First-principles data

| crystal | space group | system | method | remark | effective mass of electrons [m_0] |
|---|---|---|---|---|---|
| ScAl3N4 | P3m1 | - | PBE | - | 0.93 |
| GaSc2Y2N5 | C2/m | - | r²SCAN | - | 0.34 |
| SnSi2O6 | C222 | lattice fixed to that of GeSi2O6 | PBEsol | - | 0.62 |
| WSnO5 | C2 | - | PBEsol | - | 1.22 |
| orthorhombic zinc germanium nitride | - | +4.5% (001) biaxial strain | LDA | - | 0.16 |
| CsP2BiSe6 | P21 | - | PBE+D3(BJ) | doubtful | 1.86 |
| Tl2As2SnS6 | P-3 | -1.2% (0001) biaxial strain | r²SCAN | - | 0.40 |
| ordered In0.25Al0.75Sb | Amm2 | -1% uniaxial strain parallel to [001] | GLLB-SC | doubtful | 0.16 |
| SrPbZr2O6 | Pmm2 | - | PBE | doubtful | 1.25 |
| InGaAl2Sb4 | P-4m2 | - | PBE+D3(BJ) | - | 0.03 |
| Cd2SSe | P3m1 | +2.25% biaxial strain in the (11-20) plane, other dimensions held | PBEsol | - | 0.07 |
| SnHfS4 | P3m1 | +2% (0001) biaxial strain | PBE | - | 0.59 |